First-principles data

r2SCAN+U run on Tb2NiMnO6 (P21/c), at 600 K finished: κ_ph = 3.6 W m-1 K-1, isotope-pure lattice thermal conductivity (LTC) = 3.6 W m-1 K-1, lattice thermal conductivity at a crystallite size of 100 nm = 2.8 W m-1 K-1, phonon thermal diffusivity = 1.0 mm²/s, constant-volume heat capacity = 3.54 MJ/(m³ K), heat-capacity-weighted anharmonic linewidth-to-frequency ratio in percent = 3.7